ZnK2Cl2F2 (#139); r²SCAN; magnitude of CQ(Zn): 9.85 MHz; highest pure quadrupole resonance frequency of zinc: 2.95 MHz; Vzz at the Cl nucleus: 8.93 ×10²¹ V/m²; asymmetry parameter of the electric field gradient at Cl: 0.00; magnitude of CQ(Cl): 17.6 MHz; highest pure quadrupole resonance frequency of chlorine: 8.82 MHz
Rh9CoCr2 (#123); r²SCAN; magnitude of CQ(Co): 39.3 MHz; highest pure quadrupole resonance frequency of cobalt: 8.42 MHz
CuTiGeAs (#129); r²SCAN; magnitude of CQ(Cu): 10.6 MHz; highest pure quadrupole resonance frequency of copper: 5.29 MHz; Vzz at the Ge nucleus: -10.8 ×10²¹ V/m²; asymmetry parameter of the electric field gradient at Ge: 0.00; magnitude of CQ(Ge): 51.4 MHz; highest pure quadrupole resonance frequency of germanium: 8.57 MHz
ScZr2N3 (P-3m1); r²SCAN; magnitude of CQ(Zr): 1.78 MHz; highest pure quadrupole resonance frequency of zirconium: 0.535 MHz
CuLaSrS3 (#62); r²SCAN; magnitude of CQ(La): 21.4 MHz; highest pure quadrupole resonance frequency of lanthanum: 4.58 MHz; Vzz at the Cu nucleus: 2.33 ×10²¹ V/m²; asymmetry parameter of the electric field gradient at Cu: 0.13; magnitude of CQ(Cu): 12.4 MHz; highest pure quadrupole resonance frequency of copper: 6.22 MHz
SrLa2MgCo (P4/mmm); r²SCAN; magnitude of CQ(La): 17.1 MHz; highest pure quadrupole resonance frequency of lanthanum: 3.65 MHz; Vzz at the Mg nucleus: -2.92 ×10²¹ V/m²; asymmetry parameter of the electric field gradient at Mg: 0.00; magnitude of CQ(Mg): 14.1 MHz; highest pure quadrupole resonance frequency of magnesium: 4.22 MHz
CuCrZrSe4 (Imma); r²SCAN; magnitude of CQ(Cr): 4.01 MHz; highest pure quadrupole resonance frequency of chromium: 2.15 MHz; Vzz at the Zr nucleus: 1.74 ×10²¹ V/m²; asymmetry parameter of the electric field gradient at Zr: 0.83; magnitude of CQ(Zr): 7.39 MHz; highest pure quadrupole resonance frequency of zirconium: 2.01 MHz
CaCu5In2 (Immm); r²SCAN; magnitude of CQ(In): 247 MHz; highest pure quadrupole resonance frequency of indium: 41.1 MHz